Computed values

Crystal; Space group; Functional; Calculated energy gap [eV]
MgSeO4; I-4; DD-PBE0; 9.48